First-principles data

[ωB97M-V/SMD//B3LYP-D4] cleavage of the Si(OH)2-Si back bond (the Si-Si bond) by water with NH3 as helper on an edge of a ten-atom Si cluster capped with H, representing a Si(100) face, in aqueous solution, plus 3 explicit H2O, etchant conc. 1 M, proceeding associatively (remark: this method missed its lab check): gas-phase electronic energy component of the Gibbs free energy of activation at 25 °C = -28.3 kJ/mol, continuum solvation contribution to ΔG‡ at 25 °C = 7.8 kJ/mol, zero-point component ΔE_ZPE of the Gibbs activation energy at 25 °C = 5.6 kJ/mol, thermal enthalpy correction to ΔG‡ (excluding ZPE) at 25 °C = -3.5 kJ/mol, entropic contribution (−TΔS‡) to the Gibbs free energy of activation at 25 °C = 65.1 kJ/mol
[ωB97M-V/SMD//B3LYP-D4] HCl attack on an In(OH)2(H2O)-NH2 cluster representing InN with In–N bond rupture in aqueous medium, 3 additional explicit water molecules, 1 M preassociated etchant, incoming ligand binds to the metal first (remark: this method missed its lab check; the metal has fewer neighbors than in many solids, so may react far more easily than its film; the metal may hold too few waters; ωB97M-V's barriers on metals are below measured ones): gas-phase electronic energy component of the Gibbs free energy of activation at 25 °C = 40.5 kJ/mol, continuum solvation contribution to ΔG‡ at 25 °C = 8.4 kJ/mol, zero-point component ΔE_ZPE of the Gibbs activation energy at 25 °C = -1.7 kJ/mol, thermal enthalpy correction to ΔG‡ (excluding ZPE) at 25 °C = -1.1 kJ/mol, entropic contribution (−TΔS‡) to the Gibbs free energy of activation at 25 °C = 3.9 kJ/mol
[ωB97M-V/SMD//B3LYP-D4] H2F3⁻-induced Si–O scission of Si(NH2)(OH)2-OSiH3 (SiON cluster model) in water, plus 3 explicit H2O, etchant conc. 1 M, proceeding associatively (remark: this method missed its lab check; probably overstates the barrier, as another protonated group would leave first): gas-phase electronic energy component of the Gibbs free energy of activation at 25 °C = 18.4 kJ/mol, continuum solvation contribution to ΔG‡ at 25 °C = 20.8 kJ/mol, zero-point component ΔE_ZPE of the Gibbs activation energy at 25 °C = -1.7 kJ/mol, thermal enthalpy correction to ΔG‡ (excluding ZPE) at 25 °C = -2.1 kJ/mol, entropic contribution (−TΔS‡) to the Gibbs free energy of activation at 25 °C = 4.6 kJ/mol
[ωB97M-V/SMD//B3LYP-D4] aqueous cleavage of the Ge-Ge bond of GeH2-Ge on an edge of a ten-atom cage cut from germanium and capped with H, as on a (100) face (a cluster model of germanium) by OH⁻, 1 M etchant, +3 explicit H2O, direct reaction, no adduct formed (remark: this method missed its lab check; ωB97M-V's barriers for Ge and SiGe are far above those from measured etch rates): gas-phase electronic energy component of the Gibbs free energy of activation at 25 °C = -39.9 kJ/mol, continuum solvation contribution to ΔG‡ at 25 °C = 99.8 kJ/mol, zero-point component ΔE_ZPE of the Gibbs activation energy at 25 °C = -1.4 kJ/mol, thermal enthalpy correction to ΔG‡ (excluding ZPE) at 25 °C = -1.5 kJ/mol, entropic contribution (−TΔS‡) to the Gibbs free energy of activation at 25 °C = 59.0 kJ/mol
[ωB97M-V/SMD//B3LYP-D4] the aqueous cleavage of the Si-Br bond of SiH2(SiH3)-Br (a cluster model of silicon after a halogen's etch) by HF, 3 further explicit waters, etchant at 1 mol/L, associative path (remark: this method missed its lab check; rough, as its top isn't a saddle): gas-phase electronic energy component of the Gibbs free energy of activation at 25 °C = -11.9 kJ/mol, continuum solvation contribution to ΔG‡ at 25 °C = -9.1 kJ/mol, zero-point component ΔE_ZPE of the Gibbs activation energy at 25 °C = 6.8 kJ/mol, thermal enthalpy correction to ΔG‡ (excluding ZPE) at 25 °C = 3.7 kJ/mol, entropic contribution (−TΔS‡) to the Gibbs free energy of activation at 25 °C = 39.7 kJ/mol
[ωB97M-V/SMD//B3LYP-D4] aqueous-phase scission of the zirconium–oxygen bond in Zr(OH)3-OZr(OH)3 (a molecular model for ZrO2) by the F⁻ ion, extra explicit waters: 6, etchant: 1 M, path: new group binds to the metal first (remark: this method missed its lab check; the metal has fewer neighbors than in many solids, so may react far more easily than its film; the metal may hold too few waters; ωB97M-V's barriers on metals are below measured ones; forms with a further bridge, which can be much lower, were left out): gas-phase electronic energy component of the Gibbs free energy of activation at 25 °C = 46.1 kJ/mol, continuum solvation contribution to ΔG‡ at 25 °C = 3.5 kJ/mol, zero-point component ΔE_ZPE of the Gibbs activation energy at 25 °C = 1.5 kJ/mol, thermal enthalpy correction to ΔG‡ (excluding ZPE) at 25 °C = -3.4 kJ/mol, entropic contribution (−TΔS‡) to the Gibbs free energy of activation at 25 °C = 6.5 kJ/mol
[ωB97M-V/SMD//B3LYP-D4] Si–H bond breaking in the silicon cluster model Si(SiH3)(OH)2–H by the OH⁻ anion and N(CH3)4⁺ cation in aqueous solution, reactants plus 3 explicit H2O, preformed etchant complex conc. 1 M, associative mechanism (remark: this method missed its lab check): gas-phase electronic energy component of the Gibbs free energy of activation at 25 °C = 89.2 kJ/mol, continuum solvation contribution to ΔG‡ at 25 °C = -41.6 kJ/mol, zero-point component ΔE_ZPE of the Gibbs activation energy at 25 °C = -9.2 kJ/mol, thermal enthalpy correction to ΔG‡ (excluding ZPE) at 25 °C = -2.4 kJ/mol, entropic contribution (−TΔS‡) to the Gibbs free energy of activation at 25 °C = 6.1 kJ/mol
[ωB97M-V/SMD//B3LYP-D4] reaction in water in which H2SO5 oxidizes the Si–C bond of Si(OSiH3)2(OH)-CH3 (a molecular model of an organosilicate low-k material), 3 more explicit waters, c(etchant) = 1 mol/L, etchant preassembled, oxidation in multiple steps (remark: this method missed its lab check; B3LYP-D4 and ωB97M-V disagree, so the saddle may be misplaced; probably too high, as this functional overestimates saddles with a long O-O bond): gas-phase electronic energy component of the Gibbs free energy of activation at 25 °C = 52.7 kJ/mol, continuum solvation contribution to ΔG‡ at 25 °C = 52.4 kJ/mol, zero-point component ΔE_ZPE of the Gibbs activation energy at 25 °C = 6.6 kJ/mol, thermal enthalpy correction to ΔG‡ (excluding ZPE) at 25 °C = -3.2 kJ/mol, entropic contribution (−TΔS‡) to the Gibbs free energy of activation at 25 °C = 65.0 kJ/mol
[ωB97M-V/SMD//B3LYP-D4] aqueous cleavage of the Si-Sb bond of SiH2(OH)-SbH2 (a cluster model of antimony-doped silicon) by OH⁻ with N(CH3)4⁺, 3 extra explicit H2O, [preassociated etchant] = 1 M, direct route, no adduct (remark: this method missed its lab check): gas-phase electronic energy component of the Gibbs free energy of activation at 25 °C = 43.2 kJ/mol, continuum solvation contribution to ΔG‡ at 25 °C = 14.8 kJ/mol, zero-point component ΔE_ZPE of the Gibbs activation energy at 25 °C = -5.6 kJ/mol, thermal enthalpy correction to ΔG‡ (excluding ZPE) at 25 °C = -4.3 kJ/mol, entropic contribution (−TΔS‡) to the Gibbs free energy of activation at 25 °C = 8.7 kJ/mol
[ωB97M-V/SMD//B3LYP-D4] Si–N bond cleavage in Si(NH2)3-NHBH2 (a cluster model of SiBN) by HF2⁻ in aqueous solution, plus 3 explicit H2O, etchant conc. 1 M, proceeding associatively (remark: this method missed its lab check; probably overstates the barrier, as another protonated group would leave first; ωB97M-V's Si-N barriers are far below those from measured etch rates): gas-phase electronic energy component of the Gibbs free energy of activation at 25 °C = 19.7 kJ/mol, zero-point component ΔE_ZPE of the Gibbs activation energy at 25 °C = -21.7 kJ/mol, thermal enthalpy correction to ΔG‡ (excluding ZPE) at 25 °C = 1.6 kJ/mol, entropic contribution (−TΔS‡) to the Gibbs free energy of activation at 25 °C = -3.0 kJ/mol
[ωB97M-V/SMD//B3LYP-D4] Ge–Si oxidation by H2O2(aq) in SiGe modeled as the Ge(SiH3)(OH)F-SiH3 cluster, multistep oxidation in 1 M etchant with 3 extra explicit solvent waters (remark: this method missed its lab check; rough, as its top isn't a saddle; ωB97M-V's barriers for Ge and SiGe are far above those from measured etch rates): gas-phase electronic energy component of the Gibbs free energy of activation at 25 °C = 7.0 kJ/mol, continuum solvation contribution to ΔG‡ at 25 °C = 17.8 kJ/mol, zero-point component ΔE_ZPE of the Gibbs activation energy at 25 °C = -2.9 kJ/mol, thermal enthalpy correction to ΔG‡ (excluding ZPE) at 25 °C = -1.3 kJ/mol, entropic contribution (−TΔS‡) to the Gibbs free energy of activation at 25 °C = 53.3 kJ/mol
[ωB97M-V/SMD//B3LYP-D4] reaction of H2F3⁻ with Si(OH)2-O in the Si(OH)2O(SiH2O)4 ring (cluster model of SiO2) in aqueous solution, breaking the Si-O bond, plus 3 explicit H2O, etchant conc. 1 M, proceeding associatively (remark: this method missed its lab check): gas-phase electronic energy component of the Gibbs free energy of activation at 25 °C = -75.6 kJ/mol, continuum solvation contribution to ΔG‡ at 25 °C = 39.4 kJ/mol, zero-point component ΔE_ZPE of the Gibbs activation energy at 25 °C = 9.1 kJ/mol, thermal enthalpy correction to ΔG‡ (excluding ZPE) at 25 °C = -3.4 kJ/mol, entropic contribution (−TΔS‡) to the Gibbs free energy of activation at 25 °C = 66.9 kJ/mol
[ωB97M-V/SMD//B3LYP-D4] the aqueous oxidation of the Si-Si bond of SiH-Si at a corner of a ten-atom cage cut from silicon and capped with H, as on a (111) face (a cluster model of silicon) by peracetic acid with HF, 3 further explicit waters, etchant at 1 mol/L, its parts already together, multistep oxidation (remark: this method missed its lab check): gas-phase electronic energy component of the Gibbs free energy of activation at 25 °C = 108.5 kJ/mol, continuum solvation contribution to ΔG‡ at 25 °C = -41.4 kJ/mol, zero-point component ΔE_ZPE of the Gibbs activation energy at 25 °C = -6.7 kJ/mol, thermal enthalpy correction to ΔG‡ (excluding ZPE) at 25 °C = 0.1 kJ/mol, entropic contribution (−TΔS‡) to the Gibbs free energy of activation at 25 °C = 57.1 kJ/mol
[ωB97M-V/SMD//B3LYP-D4] Si-Si scission by F⁻(aq) (Si model cluster: SiF3-Si(OH)3), plus 3 explicit H2O, etchant conc. 1 M, proceeding associatively (remark: this method missed its lab check): gas-phase electronic energy component of the Gibbs free energy of activation at 25 °C = 82.3 kJ/mol, continuum solvation contribution to ΔG‡ at 25 °C = 3.7 kJ/mol, zero-point component ΔE_ZPE of the Gibbs activation energy at 25 °C = 0.8 kJ/mol, thermal enthalpy correction to ΔG‡ (excluding ZPE) at 25 °C = -3.0 kJ/mol, entropic contribution (−TΔS‡) to the Gibbs free energy of activation at 25 °C = 6.2 kJ/mol
[ωB97M-V/SMD//B3LYP-D4] Sn-O bond breaking by aqueous H2O2 in the SnF3-OSi(OH)3 cluster model of Sn silicate without splitting the etchant's O-O bond, extra explicit waters: 3, etchant: 1 M, path: new group binds to the metal first (remark: this method missed its lab check; the metal has fewer neighbors than in many solids, so may react far more easily than its film; the metal may hold too few waters; ωB97M-V's barriers on metals are below measured ones; forms with a further bridge, which can be much lower, were left out): gas-phase electronic energy component of the Gibbs free energy of activation at 25 °C = 58.3 kJ/mol, continuum solvation contribution to ΔG‡ at 25 °C = 13.8 kJ/mol, zero-point component ΔE_ZPE of the Gibbs activation energy at 25 °C = -8.9 kJ/mol, thermal enthalpy correction to ΔG‡ (excluding ZPE) at 25 °C = 2.4 kJ/mol, entropic contribution (−TΔS‡) to the Gibbs free energy of activation at 25 °C = -4.7 kJ/mol
[ωB97M-V/SMD//B3LYP-D4] the aqueous oxidation of the Si-Si bond of SiH3-SiH3 (a cluster model of silicon) by Cl2, 3 further explicit waters, etchant at 1 mol/L, one-step oxidation (remark: this method missed its lab check): gas-phase electronic energy component of the Gibbs free energy of activation at 25 °C = 38.8 kJ/mol, continuum solvation contribution to ΔG‡ at 25 °C = 10.1 kJ/mol, zero-point component ΔE_ZPE of the Gibbs activation energy at 25 °C = 4.9 kJ/mol, thermal enthalpy correction to ΔG‡ (excluding ZPE) at 25 °C = 1.8 kJ/mol, entropic contribution (−TΔS‡) to the Gibbs free energy of activation at 25 °C = 43.3 kJ/mol
[ωB97M-V/SMD//B3LYP-D4] Sn-O bond-breaking reaction in wet etching of Sn silicate by aqueous HF (cluster model SnF3-OSi(OH)3), extra explicit waters: 3, etchant: 1 M, path: new group binds to the metal first (remark: this method missed its lab check; the metal has fewer neighbors than in many solids, so may react far more easily than its film; the metal may hold too few waters; ωB97M-V's barriers on metals are below measured ones; forms with a further bridge, which can be much lower, were left out): gas-phase electronic energy component of the Gibbs free energy of activation at 25 °C = -36.1 kJ/mol, continuum solvation contribution to ΔG‡ at 25 °C = 76.6 kJ/mol, zero-point component ΔE_ZPE of the Gibbs activation energy at 25 °C = 6.4 kJ/mol, thermal enthalpy correction to ΔG‡ (excluding ZPE) at 25 °C = -2.2 kJ/mol, entropic contribution (−TΔS‡) to the Gibbs free energy of activation at 25 °C = 6.1 kJ/mol
[ωB97M-V/SMD//B3LYP-D4] the aqueous cleavage of the Si-N bond of Si(NH2)(OH)2-N(SiH3)2 (a cluster model of silicon nitride) by H3PO4 with H3O⁺, 3 further explicit waters, etchant at 1 mol/L, its parts already together, associative path (remark: this method missed its lab check; probably overstates the barrier, as another protonated group would leave first; ωB97M-V's Si-N barriers are far below those from measured etch rates): gas-phase electronic energy component of the Gibbs free energy of activation at 25 °C = 120.9 kJ/mol, continuum solvation contribution to ΔG‡ at 25 °C = -79.2 kJ/mol, zero-point component ΔE_ZPE of the Gibbs activation energy at 25 °C = -2.8 kJ/mol, thermal enthalpy correction to ΔG‡ (excluding ZPE) at 25 °C = -6.9 kJ/mol, entropic contribution (−TΔS‡) to the Gibbs free energy of activation at 25 °C = 15.8 kJ/mol
[ωB97M-V/SMD//B3LYP-D4] Ga–P oxidation by H2O2(aq) in GaP modeled as the Ga(OH)2(H2O)-PH2 cluster, multistep oxidation pathway, [etchant] = 1 M, without additional explicit water (remark: this method missed its lab check; B3LYP-D4 and ωB97M-V disagree, so the saddle may be misplaced; probably too high, as this functional overestimates saddles with a long O-O bond; the metal has fewer neighbors than in many solids, so may react far more easily than its film; the metal may hold too few waters; ωB97M-V's barriers on metals are below measured ones): gas-phase electronic energy component of the Gibbs free energy of activation at 25 °C = 14.3 kJ/mol, continuum solvation contribution to ΔG‡ at 25 °C = 45.7 kJ/mol, zero-point component ΔE_ZPE of the Gibbs activation energy at 25 °C = -3.6 kJ/mol, thermal enthalpy correction to ΔG‡ (excluding ZPE) at 25 °C = -1.8 kJ/mol, entropic contribution (−TΔS‡) to the Gibbs free energy of activation at 25 °C = 44.5 kJ/mol
[ωB97M-V/SMD//B3LYP-D4] aqueous cleavage of the Si-P bond of SiH2(OH)-PH2 (a cluster model of phosphorus-doped silicon) by water (helped by H3PO4), plus 3 explicit H2O, etchant conc. 1 M, proceeding associatively (remark: this method missed its lab check): gas-phase electronic energy component of the Gibbs free energy of activation at 25 °C = 27.1 kJ/mol, continuum solvation contribution to ΔG‡ at 25 °C = 3.9 kJ/mol, zero-point component ΔE_ZPE of the Gibbs activation energy at 25 °C = -3.2 kJ/mol, thermal enthalpy correction to ΔG‡ (excluding ZPE) at 25 °C = -1.6 kJ/mol, entropic contribution (−TΔS‡) to the Gibbs free energy of activation at 25 °C = 53.6 kJ/mol
[ωB97M-V/SMD//B3LYP-D4] H3PO4-mediated hydrolysis of the Si-O bond in the Si(CH2OH)(OH)2-OSiH3 cluster (low-k film or silane monolayer model) in aqueous solution, plus 3 explicit H2O, etchant conc. 1 M, proceeding associatively (remark: this method missed its lab check): gas-phase electronic energy component of the Gibbs free energy of activation at 25 °C = -26.3 kJ/mol, continuum solvation contribution to ΔG‡ at 25 °C = 37.5 kJ/mol, zero-point component ΔE_ZPE of the Gibbs activation energy at 25 °C = 1.7 kJ/mol, thermal enthalpy correction to ΔG‡ (excluding ZPE) at 25 °C = -6.3 kJ/mol, entropic contribution (−TΔS‡) to the Gibbs free energy of activation at 25 °C = 69.5 kJ/mol
[ωB97M-V/SMD//B3LYP-D4] aqueous Si-Ge oxidation by CH3CO3H (SiGe cluster model: Si(GeH3)(OH)F-GeH3), multistep oxidation in 1 M etchant with 3 extra explicit solvent waters (remark: this method missed its lab check; ωB97M-V's barriers for Ge and SiGe are far above those from measured etch rates): gas-phase electronic energy component of the Gibbs free energy of activation at 25 °C = -0.8 kJ/mol, continuum solvation contribution to ΔG‡ at 25 °C = 2.6 kJ/mol, zero-point component ΔE_ZPE of the Gibbs activation energy at 25 °C = 5.1 kJ/mol, thermal enthalpy correction to ΔG‡ (excluding ZPE) at 25 °C = -2.2 kJ/mol, entropic contribution (−TΔS‡) to the Gibbs free energy of activation at 25 °C = 60.9 kJ/mol
[ωB97M-V/SMD//B3LYP-D4] the aqueous cleavage of the Si-O bond of SiH2(SiH3)-OH (a cluster model of silicon) by F⁻, 3 further explicit waters, etchant at 1 mol/L, associative path (remark: this method missed its lab check; rough, as its top isn't a saddle): gas-phase electronic energy component of the Gibbs free energy of activation at 25 °C = 11.8 kJ/mol, continuum solvation contribution to ΔG‡ at 25 °C = 21.5 kJ/mol, zero-point component ΔE_ZPE of the Gibbs activation energy at 25 °C = 3.9 kJ/mol, thermal enthalpy correction to ΔG‡ (excluding ZPE) at 25 °C = 0.8 kJ/mol
[ωB97M-V/SMD//B3LYP-D4] reaction Si(OH)F2-OSi(OH)3 + HF + H3PO4 (aq, Si-O cleavage, SiO2 cluster model), reactants plus 3 explicit H2O, preformed etchant complex conc. 1 M, associative mechanism (remark: this method missed its lab check): gas-phase electronic energy component of the Gibbs free energy of activation at 25 °C = -80.5 kJ/mol, continuum solvation contribution to ΔG‡ at 25 °C = 37.4 kJ/mol, zero-point component ΔE_ZPE of the Gibbs activation energy at 25 °C = 16.9 kJ/mol, thermal enthalpy correction to ΔG‡ (excluding ZPE) at 25 °C = -5.5 kJ/mol, entropic contribution (−TΔS‡) to the Gibbs free energy of activation at 25 °C = 69.1 kJ/mol